Computed values

r²SCAN run on Cu3Si (space group Pmmn, orthorhombic) finished: average frequency weighted by the Cu partial VDOS = 160 1/cm, average frequency weighted by the Si partial VDOS = 261 1/cm
r²SCAN run on Sr6CdSn(BO3)6 (space group R-3), at 300 K finished: third- to second-order force ratio F3/F2 in percent at classical thermal displacements = 14, Γ_4ph as a percentage of Γ_total for heat-carrying phonons = 9, tunnelling contribution as a percentage of thermal conductivity = 22